Crystal; Symmetry; System; Method; Result
Ba6HfO8; Fm-3m, cubic; -; DFT-HSE06; computed minimum direct band gap 3.81 eV
RbBaSb; Pnma; (001) surface; DFT-r2SCAN; surface energy σ 0.34 J m⁻²